- cubic Mn₃Si (Fm-3m, no. 225), Zn_Si defect, 1 of 8 replaced: r²SCAN (remark: doubtful: the cells may be in different spin or electronic states, so their differences needn't come from the stated change) a 5.679 angstrom, ⟨d⟩ from the doped site to its 8 NNs 2.513 angstrom, relative variation of the volume per atom 5.988 %